First-principles data

We ran DFT (LDA) on La2CrO4 (lanthanum chromium oxide) [I4/mmm, No. 139] and found that its DOS within ~0.2 eV of EF is 0.344 states/eV per atom, its spin polarisation of the electronic states near the Fermi level is -65.33 % and its maximum spin magnetic moment on a single atom is 2.033 μ_B. When ordered Mg0.5Hg0.25Zn0.25O [P4/mmm, No. 123] (+1.5% biaxial strain in the (100) plane) is calculated with DFT-PBEsol, the DOS within ~0.2 eV of EF is 0.092 states/eV per atom, the energy difference ΔE with respect to the unstrained lattice is 1.642 meV per atom and the half-trace of the in-plane stress tensor (compression negative) is 2.076 GPa. When NbO2 (niobium oxide) [I41/amd, No. 141] is calculated with SCAN, the DOS within ~0.2 eV of EF is 0.237 states/eV per atom. When the Pt-Ag compound PtAg [P-6m2, No. 187] is calculated with DFT-PBE, the DOS within ~0.2 eV of EF is 0.386 states/eV per atom and the average electron speed at the Fermi level is 8.785 10⁵ m/s. When Au2Bi [Fd-3m] is calculated with DFT (LDA), the DOS within ~0.2 eV of EF is 0.226 states/eV per atom. We ran DFT-PBE on Ta2Zr2C3Si [R3m, No. 160] and found that its DOS within ~0.2 eV of EF is 0.332 states/eV per atom. We ran rev-vdW-DF2 on CdGe2SnTe5 [P3m1, No. 156] (on the lattice of CuGe2SnTe5) and found that its DOS within ~0.2 eV of EF is 0.553 states/eV per atom. When CdSnTe2 [P-6m2] is calculated with r2SCAN+rVV10, the DOS within ~0.2 eV of EF is 0.228 states/eV per atom. We ran TPSS on BaCuO2 [Cmcm] and found that its DOS within ~0.2 eV of EF is 0.181 states/eV per atom. We ran PW91 on BaTaO3 (barium tantalum oxide) [Pm-3m, No. 221] (+3% biaxial strain in the (111) plane, other dimensions held) and found that its DOS within ~0.2 eV of EF is 0.268 states/eV per atom. We ran revTPSS on MnPdNiGe [F-43m] and found that its DOS within ~0.2 eV of EF is 0.530 states/eV per atom, its average electron speed at the Fermi level is 5.186 10⁵ m/s, its spin polarisation of the electronic states near the Fermi level is -15.82 % and its maximum spin magnetic moment on a single atom is 3.633 μ_B. We ran DFT-PBE on PbTi2ZrS6 (lead titanium zirconium sulfide) [P4/mmm, No. 123] (remark: doubtful) and found that its DOS within ~0.2 eV of EF is 0.603 states/eV per atom. We ran DFT-PBEsol on Pt3PdSiGe3 [Pm, No. 6] and found that its DOS within ~0.2 eV of EF is 0.257 states/eV per atom. When the Sn-Pb compound SnPb7 [Pmm2, No. 25] is calculated with DFT-PBE, the DOS within ~0.2 eV of EF is 0.291 states/eV per atom. In the lab, CoFe (Pm-3m) shows an ordered moment of 2.9 μB (for Fe). When the Co-Fe compound CoFe [R-3m, No. 166] is calculated with DFT (r2SCAN), the DOS within ~0.2 eV of EF is 0.767 states/eV per atom, the average electron speed at the Fermi level is 3.545 10⁵ m/s, the spin polarisation of the electronic states near the Fermi level is -67.47 % and the maximum spin magnetic moment on a single atom is 2.788 μ_B. When Co2PtNi [R3m] is calculated with DFT-PBEsol, the DOS within ~0.2 eV of EF is 1.059 states/eV per atom, the average electron speed at the Fermi level is 3.250 10⁵ m/s, the spin polarisation of the electronic states near the Fermi level is -67.52 % and the maximum spin magnetic moment on a single atom is 1.730 μ_B. We ran DFT (LDA) on Zn3SSe2 [Immm, No. 71] and found that its DOS within ~0.2 eV of EF is 0.314 states/eV per atom. We ran revTPSS on the Rh-Cu-Al compound RhCu2Al [P4/mmm, No. 123] and found that its DOS within ~0.2 eV of EF is 0.242 states/eV per atom and its average electron speed at the Fermi level is 6.487 10⁵ m/s. We ran SCAN on W2V3C5 [I-4m2] (on the lattice of W2Si3C5) and found that its DOS within ~0.2 eV of EF is 0.551 states/eV per atom. When the Ta-Mo-Cu-Al compound TaMoCuAl5 [P4/mmm, No. 123] (-3% biaxial strain in the (001) plane) is calculated with rSCAN, the DOS within ~0.2 eV of EF is 0.278 states/eV per atom. We ran PBE+D3 on AgGaO2 (silver gallium oxide) [P3m1, No. 156] (remark: doubtful) and found that its DOS within ~0.2 eV of EF is 0.153 states/eV per atom. We ran DFT-PBEsol on a sheet of NbWTe4 (+0.75% uniaxial strain in its plane, at right angles to a shortest lattice vector) and found that its DOS within ~0.2 eV of EF is 0.681 states/eV per atom, its energy difference ΔE with respect to the unstrained lattice is 0.401 meV per atom and its 2D uniaxial stress σ (positive in tension) is 0.556 N/m. We ran DFT-PBEsol on LaNi2Sn2 [I4/mmm] (at 8 GPa) and found that its DOS within ~0.2 eV of EF is 0.758 states/eV per atom. We ran DFT-PBEsol on WMoSiN [Pmm2] (+3% uniaxial strain along [010], other dimensions held) and found that its DOS within ~0.2 eV of EF is 0.402 states/eV per atom, its average electron speed at the Fermi level is 3.824 10⁵ m/s, its energy difference ΔE with respect to the unstrained lattice is 12.00 meV per atom and its σ_uniaxial (tensile > 0) is 10.37 GPa.